First-principles data

## GdNbSiN₄ in Cc
r²SCAN results
density: 5.40 g/cm³
energy above competing phases: 131 meV/atom
cohesive energy: 6.20 eV/atom